Computed values

Formula	Space group	Case	Theory	Remark	Result
m-hafnia	-	complex formed by a W-for-Hf substitution and a Mg-for-Hf substitution, charge -2, spin 1, about C1 symmetry, nucleus: O with 1 W at 1.96 Å, 1 Hf at 1.99 Å and 1 Mg at 2.17 Å, 1.96 Å from the atom with the most spin	PBEsol on HSE06 geometries	-	isotropic ¹⁷O hyperfine coupling a 1.66 MHz; axial ¹⁷O hyperfine coupling b (A∥ = a + 2b) -2.82 MHz; quadrupole coupling eQVzz/h of ¹⁷O -2.34 MHz; net spin on the atom (in its Voronoi cell) 0.074 electrons
Hf(HPO4)(H2PO4)(OH)3(H2O)²⁻ (aq)	-	distorted octahedral, singlet, ligand bound by 2 phosphoryl O, protonated at phosphoryl O ×3; ligand, in any protonation state: phosphate	ωB97M-V/SMD//B3LYP-D4 with no outer waters	-	HOMO energy -9.965 eV; LUMO energy (may be a diffuse state) 0.733 eV; continuum solvation energy -822.2 kJ/mol; dipole moment (about the center of mass) 21.59 D
HZO (HfZrO4)	Pc	complex formed by a Ta-for-Hf substitution and a N-for-O substitution, polar orthorhombic phase, Hf and Zr in alternate (001) planes, charge +1, spin 1/2, on the O site with 2 Hf and 1 Zr at a mean 2.11 Å, about C1 symmetry, nucleus: Zr with 6 O at 2.03 to 2.26 Å and 1 N at 2.28 Å, 2.28 Å from the atom with the most spin	DD-PBE0 on HSE06 geometries	hardly checked against measurements for such a metal; this charge is never the stable one; the isotropic part lacks core polarization	axial ⁹¹Zr hyperfine coupling b (A∥ = a + 2b) -0.39 MHz
hydrolytic cleavage of the silicon–oxygen bond of the SiO2 model compound SiF3-OSiH3 by H3O⁺ in aqueous acid	-	1 M etchant, 6 more waters treated explicitly, associative channel	B3LYP-D4/C-PCM	this method missed its lab check; rough, as its top isn't a saddle; probably too high, as the hydronium must stay beside the bond	Gibbs energy rise at 25 °C (between the two points that set ωB97M-V's barrier) 42.6 kJ/mol